- DyS (Fm-3m): r²SCAN mean Bader basin volume (Dy) 16.2 Å³, mean Bader basin volume (S) 25.4 Å³
- monoclinic CuPtF6 (Cc, no. 9): r2SCAN+U site moments (Cu) 0.81 μB
- cubic MnPd2Au (Fm-3m, no. 225): r²SCAN nearest neighbours (Mn–Pd) 2.73 Å, nearest neighbours (Pd–Au) 2.73 Å
- tetragonal Pr2InGe2 (P4/mbm, no. 127): r²SCAN (remark: metallic, and in good metals electrons carry most of the heat) electronic thermal conductivity by Wiedemann Franz at 300 K 14 W/(m K), bulk over shear modulus 1.78, longitudinal sound speed 4.02 km/s, transverse sound speed 2.28 km/s, mean sound speed 2.53 km/s, Debye temperature 257 K, minimum lattice thermal conductivity 0.55 W/(m K)